[rev-vdW-DF2] surface step NH3* + O* → NH2* + OH* on an Rh(111) slab carrying 11.9 preadsorbed O atoms per nm², slab cell with a surface area of 1.01 nm² (remark: this method missed its lab check on clean surfaces' barriers): activation barrier from the separately adsorbed reactants = 1.62 eV, reverse activation barrier from the separately adsorbed products = 0.74 eV, energy of the transition state less that on the clean surface, both relative to the gas = 1.60 eV
[r²SCAN+rVV10//rev-vdW-DF2] reaction Ir(MeCp)(cod)* + H* → Ir(cod)* + MeCpH* on Ir(100), MeCpH: 1-methylcyclopentadiene, cod: 1,5-cyclooctadiene (remark: the same calculation in rev-vdW-DF2 missed its lab check; the path may rise further; only an estimate, as no saddle converged): activation barrier from the separately adsorbed reactants = 0.03 eV